monoclinic GePt₂SiTa₂ [Pm] by DFT (PBEsol) → DOS within ~0.2 eV of EF 0.356 states/eV per atom
ScIrPdB2 [I-4m2], on the lattice of ScIrCoB2 by MACE-MPA-0 (machine-learned potential) → bulk modulus K 381 GPa
trigonal SnTe₃Zn₂ [P-3m1] by DFT (PBEsol) → elastic stiffness constant C33 90.44 GPa, elastic stiffness constant C44 30.38 GPa, Poisson's ratio (Hill) 0.304, speed of sound (longitudinal, polycrystalline) 3.664 km s⁻¹, polycrystalline transverse sound velocity 1.945 km s⁻¹, ΘD (elastic) 221.2 K
tetragonal Cu₂Ga₅Ti [I4/mmm], (001)-plane biaxial strain: +1% by r2SCAN meta-GGA → DOS within ~0.2 eV of EF 0.280 states/eV per atom, strain energy 1.379 meV/atom, average in-plane stress (tensile positive) 1.330 GPa